- MoO2I2 adsorbed on Mo(110) precovered with 7.1 CH3 per nm², 1.12 nm² cell: rev-vdW-DF2 minimum Mo(ads)-Mo(surf) bond distance 2.57 angstrom, shortest I–Mo bond length between adsorbate and surface 2.88 angstrom, shortest O–Mo bond length between adsorbate and surface 2.04 angstrom, longest Mo–I bond in the adsorbed species 2.89 angstrom, longest Mo–O bond in the adsorbed species 2.24 angstrom